Calculated properties

r2SCAN meta-GGA predicts that the (110) surface of Ta2OsB2 (P4/mnc) has a γ_surf of 3.25 J/m2.
r2SCAN meta-GGA gives the (0 0 1) surface plane of BiNbO4 (Pnna, #52) a γ_surf of 0.80 J/m2.
r2SCAN meta-GGA predicts that the (0 1 0) surface plane of Sr2ZnUO6 (P21/c, #14) has a γ_surf of 0.87 J/m2.
r2SCAN meta-GGA gives the (113) surface of ZrZnGe2 (P4/nmm) a γ_surf of 1.23 J/m2.
r2SCAN meta-GGA gives the (111) surface of Ni3IrGe4 (Pm) (no spin) a γ_surf of 1.47 J/m2.
r2SCAN meta-GGA predicts that the (0 1 0) surface plane of Ag8Zn3Sc4TiF28 (Pm, #6) has a γ_surf of 0.43 J/m2.
r²SCAN+rVV10 predicts that the (4 0 -1) surface plane of PdRu2Nb4Te12 (C2/m, #12) has a γ_surf of 0.31 J/m2.
r²SCAN+rVV10 gives the (1 1 2) surface plane of Au6InAl2 (I4/mmm, #139) a γ_surf of 0.95 J/m2.